| Compound | System | Theory | Remark | Log10 of an upper bound on the reaction probability per collision (100 °C, high-pressure limit) | Log10 of an upper bound on the reaction probability per collision (200 °C, high-pressure limit) | Log10 of an upper bound on the reaction probability per collision (300 °C, high-pressure limit) | Log10 of an upper bound on the reaction probability per collision (400 °C, high-pressure limit) |
|---|---|---|---|---|---|---|---|
| gas-phase protolysis Cu(P(CH3)3)(acac) + HCOOH → Cu(P(CH3)3)(HCOO) + Hacac | Hacac: acetylacetone (enol), acac: acetylacetonate | collision-limit rate theory on ωB97M-V//ωB97X-D3(BJ) | this method missed its lab check on rates; no saddle was found, and the real rate may be far lower | -0.3 | -0.2 | -0.2 | -0.1 |